First-principles data

compound, space group, method, electron-phonon coupling constant λ, electrons' mean free path at 300 K [nm]
V6GeAs, Pm-3, r²SCAN, 0.966, 1.629